DFT results

Crystal; Theory; Interfacial work of separation [J m⁻²]; Smallest cross-interface atomic separation [Å]; Interface dipole Δ [eV]
rhodium trifluoride (112̄0) covered by barium metasilicate (001); r2SCAN+rVV10; 1.27; 2.04; -2.96